Calculations on AgI6LaLi2 (P-3m1) with DSH yield a calculated smallest direct gap of 5.583 eV.

With HSE06, we obtain for MgLi2SnSSe3 (Cm) a calculated smallest direct gap of 2.586 eV.

With PBEsol, we obtain for PbSeTe4Zn4 (R3m) (using the CdZn4SeTe4 cell parameters) a calculated smallest direct gap of 0.747 eV.

Calculations on Cd4S4SeZn (R3m) (biaxially strained by +3.6% in the (0001) plane) with AK13 yield a calculated smallest direct gap of 2.429 eV.

With HSE12, we obtain for BeCu2GeS4 (I-42m) (using the BeCu2SiS4 cell parameters) a calculated smallest direct gap of 2.325 eV.

Calculations on AsGa6P3Sb2 (P1) with HSE06 yield a calculated smallest direct gap of 1.319 eV.

With HISS, we obtain for In6N8SnZn (P-42m) a calculated smallest direct gap of 1.096 eV.

Calculations on Al3N8Sc5 (R-3m) with PBEsol yield a calculated smallest direct gap of 1.470 eV.

With RS-DDH, we obtain for alpha-BaO8P2Zr (C2/m) a calculated smallest direct gap of 7.858 eV.

Calculations on Ba3O2Te (P-3m1) with r2SCAN yield a calculated smallest direct gap of 1.469 eV.

Calculations on As2CsK2Rb3 (P3m1) (under uniaxial strain of -2% in the [0001] direction) with MS-PBEl yield a calculated smallest direct gap of 0.583 eV.

With HSE06, we obtain for CsI3Zn (Cmc21) (at p = 1.5 GPa) a calculated smallest direct gap of 4.015 eV.